First-principles data

1. NbLu2LiO6 in R3, in the unit cell of LiLa2NbO6: r²SCAN (remark: without LO-TO splitting) highest phonon wavenumber at q = 0 (without LO–TO splitting) 694 cm⁻¹
2. Sr2Si3Al in P-6m2, in the unit cell of Sr2Ga3Al: GGA-PBEsol ρ(300 K) 49 uOhm cm
3. Ru4As6BiP in Cm: HSEsol (remark: doubtful) orientationally averaged effective hole mass (harmonic average) 0.259 m_0
4. InNiAu2Cu in P3m1, in the unit cell of CuAu2AgIn: r²SCAN (remark: without LO-TO splitting) highest phonon wavenumber at q = 0 (without LO–TO splitting) 182 cm⁻¹